Crystal; Symmetry; Case; Method; Remark; Net moment [μB/atom]
CaCoNiPb2; P42/mmc; -; GGA-PBEsol; -; 0.2
CoNiSi; P4/nmm; -; r²SCAN; -; 0.3
Cd2N4VW; P-6m2; on the lattice of Cd2WMoN4; AM05; -; 0.1
Fe5CoRh2; I4/mmm; -; rMS-RPBEl; -; 2.3
Fe3Ni5; P4/mmm; -; MS2; -; 1.4
NaCl-type uranium antimonide; -; -; PBEsol+SOC; -; 1.1
O8ScTa2V; P2; -1.5% biaxial strain in the (001) plane; GGA-PBEsol; -; 0.2
CoMnRhSi; F-43m; -3% biaxial strain in the (001) plane, other dimensions held; GGA-PBEsol; -; 1.2
Co3FeMnNi2Pd; C2/m; -; r²SCAN; -; 1.7
Ba2FeO6Pb; Fm-3m; at 6 GPa; LAK; not the ground state; 0.4
Co7Pd; P-6m2; +1% biaxial strain in the (10-10) plane, other dimensions held; r²SCAN; -; 1.6
Fe2GaLa; P63/mmc; -; r²SCAN; doubtful: two programs disagree under PBEsol; 1.1